Computed values

GGA-PBE predicts that In4AsP2Sb (space group I-42m) (remark: doubtful: it includes the strain energy of another functional's geometry) has an energy of mixing from In4P3Sb and In4As3Sb in the I-42m structure of 7.391 meV/atom.